Simulation summary

crystal & symmetry & theory & ΔE$_{f}$ [eV/atom] \\
\hline
orthorhombic K$_{3}$Ni$_{2}$Br$_{4}$Cl$_{3}$ & Immm & r2SCAN+rVV10 & -1.5 \\